First-principles data

[MACE-MPA-0 (machine-learned potential)] BaO2 in I41/amd: energy relative to the I4/mmm structure = 792.5 meV/atom